Simulation summary

We ran r2SCAN+rVV10 on the etch step NF3(g) → F (on 1 Ge) + NF2 (on 1 O) (NF3 breaking its N-F bond) on clean (110) face of GeO2 in the tetragonal rutile structure (1.07 nm² cell) (remark: sensitive to the slab's thickness; charges from the smooth valence density) and found that its transition-state Bader charge q of the reacting germanium atom is 2.58 e, its transition-state Bader charge q of the reacting oxygen atom is -1.23 e, its transition-state Bader charge q of the reacting nitrogen atom is 0.94 e and its transition-state Bader charge q of the reacting fluorine atom is -0.55 e.
We ran r2SCAN+rVV10 on the reaction O-Ge(OEt)3* + Te(SiMe3)2 → O-Ge(OEt)2(Te(SiMe3))* + SiMe3(OEt) (ligand swap with a co-reactant; following O-H* + Ge(OEt)4 → O-Ge(OEt)3* + EtOH; the grafted Ge is bonded to one O of the surface) on SiO2(101) (α-cristobalite, 4.9 single silanols/nm²) (1.63 nm² cell) (remark: charges from the smooth valence density) and found that its transition-state Bader charge of the reacting germanium atom is 2.18 e, its transition-state Bader charge of the reacting oxygen atom is -1.25 e, its transition-state Bader charge of the reacting tellurium atom is -0.61 e and its transition-state Bader charge of the reacting silicon atom is 2.57 e.